Computed values

anisotropic Eliashberg theory in r2SCAN run on TiNb2 (P-3m1) finished: T_c (anisotropic Eliashberg, r2SCAN) = 17.5 K [expt.: TiNb2 (Im-3m): superconducting temperature 9.3 K]
anisotropic Eliashberg theory in r2SCAN run on Ti₂CN (R-3m, #166) finished: T_c (anisotropic Eliashberg, r2SCAN) = 2.4 K
anisotropic Eliashberg theory in r2SCAN run on PtZnGe (P4₂/mmc, #131) finished: T_c (anisotropic Eliashberg, r2SCAN) = 3.2 K
anisotropic Eliashberg theory in r2SCAN run on TlCu₄Se₃ (P4/mmm, #123) finished: T_c (anisotropic Eliashberg, r2SCAN) = 0.0 K